Calculated properties

zincblende zirconium monocarbide (#216) by r2SCAN+rVV10 -> theoretical band gap 0.71 eV